Simulation summary

| Formula | Space group | System | Theory | Result |
|---|---|---|---|---|
| hexagonal AlGaTi4N2 | #187 | - | r²SCAN | crystal density 5.06 g/cm^3; formation energy with respect to competing phases 0 meV atom⁻¹; cohesive energy per atom 5.65 eV per atom; density of states at the Fermi level 0.44 per eV per atom |
| hexagonal Rh3LuB2 | #191 | - | GGA-PBE | atomic volume 13.1 Å³/atom |
| hexagonal Zr3Te4 | #176 | species: Bi Sb | r2SCAN+rVV10 | energy released upon reaction with solid Bi 0.06 eV per atom; weight gain in the first step of bismuth uptake 26.7 %; energy released upon reaction with solid Sb 0.62 eV per atom; weight gain in the first step of antimony uptake 7.8 % |
| AlB2-type scandium diboride | - | - | PBEsol, harmonic | minimum PBEsol ω_opt at Γ (< 0 if imaginary) 427 1/cm; PBEsol wavenumber of the highest mode at q = 0 with no LO-TO correction 780 1/cm; PBEsol frequency of the softest cell-doubling mode (negative values denote imaginary modes) 265 1/cm; PBEsol frequency of the most unstable phonon mode (negative, or 0 if no mode is unstable) 0 1/cm; upper edge of the PBEsol phonon spectrum 803 1/cm; ⟨ωph⟩ from PBEsol 492 1/cm |